{"formula": "Al₃PAsSb", "sg": "C222₁", "xc": "r²SCAN", "remark": "doubtful", "mean electron effective mass [electron masses]": 0.31}
{"formula": "ordered Ga₀.₇₅Al₀.₂₅P", "sg": "Amm2", "xc": "r²SCAN", "density [g/cm³]": 3.675, "mean distance to the nearest neighbour [Å]": 2.363, "lattice constant a [Å]": 3.861, "lattice constant b [Å]": 7.721, "lattice constant c [Å]": 10.91, "mean distance from the P site to its 4 nearest neighbours [Å]": 2.364}